Simulation summary

1. SrPbGe2O6 (Fm-3m, cubic), -0.75% uniaxial strain along [111]: rVV10 volume 12 Å³ per atom